Simulation summary

Q: What does rev-vdW-DF2 give for solid Pd(C11H11N2)(hfac) (C11H11N2 has SMILES Cc1cc(C)c(-c2ccccn2)[n-]1) (molecular crystal, SG P21/c, 4 f.u./primitive cell, disordered structure treated as ordered)?
A: The mean Pd–O bond distance is 2.025 Å, the mean Pd–N bond distance is 1.993 Å, the minimum intermolecular H–H distance is 2.18 Å, the min. intermol. F-H dist. is 2.46 Å, the min. intermol. F-C dist. is 3.12 Å and the min. intermol. Pd-C dist. is 3.32 Å.